DFT results

Task: estimate the r²SCAN+U result for HgUBr6 in P-1, triclinic.
Answer: energy above the convex hull 49 meV/atom and density ρ 5.60 g/cm³

Q: What does r2SCAN give for Ta4Ni9Cu3 in Pmm2, orthorhombic?
A: The ρ × λ (worst axis) is 18.1 ×10⁻¹⁶ Ω m².